{"formula": "α-cristobalite SiO2(101) with 4.9 single silanols per nm²", "case": "reaction O-Ta(NtBu)(NEtMe)2* + H2O → O-Ta(NtBu)(NEtMe)(OH)* + HNEtMe (co-reactant's ligand exchange; following O-H* + Ta(NtBu)(NEtMe)3 → O-Ta(NtBu)(NEtMe)2* + HNEtMe; the grafted Ta is bonded to one O of the surface), 1.63 nm² cell", "xc": "RPBE//r2SCAN+rVV10", "remark": "not checked against measurements; the reference surface relaxed to a lower form", "energy change on reactant adsorption (adsorbed minus separated) [eV]": -0.26, "E_rxn (non-interacting reactants to non-interacting products) [eV]": -0.49, "reaction energy from separated reactants to separated products at the most favorable site found [eV]": -0.74, "reaction energy from isolated reactants to adsorbed products (before desorption) [eV]": -0.16, "desorption energy of the gaseous byproduct [eV]": -0.33}